Computed values

Co2Ni2Cu [P-3m1], (10-10) surface, 4.3 Å film; optPBE-vdW; magnetic moment per atom 0.9 μB per atom